First-principles data

compound, symmetry, case, method, remark, result
CaPt2Al, P4/mmm, -, HSE, doubtful, mean Fermi velocity 5.865 10⁵ m/s
L12 Ni3Fe, Pm-3m, -, GGA-PBEsol, doubtful, mean Fermi velocity 2.884 10⁵ m/s
SrPdAs, P-6m2, -, LDA (VWN), -, mean Fermi velocity 5.575 10⁵ m/s
LuCo, Cmcm, -, DFT-LDA, -, mean Fermi velocity 1.765 10⁵ m/s
CoAg2Cu, P4/mmm, at the lattice parameters of CoPt2Cu, GGA-PBEsol, doubtful, mean Fermi velocity 2.887 10⁵ m/s
LiB, P63/mmc, -, WC, doubtful, mean Fermi velocity 5.343 10⁵ m/s
LiNbPt2, P4/mmm, -1% biaxial strain parallel to (001), WC, doubtful, mean Fermi velocity 5.602 10⁵ m/s
CdBiSeS, R3m, -, mBEEF, doubtful, mean Fermi velocity 6.136 10⁵ m/s
SbBi3, Im-3m, -, LAK, doubtful, mean Fermi velocity 9.045 10⁵ m/s
TaMo, Fd-3m, at the lattice parameters of WMo, OFR2, doubtful, mean Fermi velocity 7.333 10⁵ m/s
CaNiO2, P4/mmm, -, DFT-LDA, doubtful, mean Fermi velocity 2.262 10⁵ m/s; largest spin moment on one atom 0.317 μB
WC-type ZrTe, -, "+3% strain along the [1-100] axis, no transverse cell relaxation", v2-sregTM, -, mean Fermi velocity 2.526 10⁵ m/s
ZrPo, P63/mmc, +0.5% uniaxial strain along [1-100], DFT-LDA, doubtful, mean Fermi velocity 3.196 10⁵ m/s
InPbTe2, P4/mmm, -, DFT-LDA, doubtful, mean Fermi velocity 5.332 10⁵ m/s
Ti, P6/mmm, -0.5% uniaxial strain along [0001], rMS-RPBEl, -, "mean Fermi velocity 2.073 10⁵ m/s; energy relative to the unstrained cell 0.475 meV/atom; uniaxial stress, positive in tension -1.261 GPa"
CdSbAs, P3m1, -, r²SCAN, doubtful, mean Fermi velocity 8.235 10⁵ m/s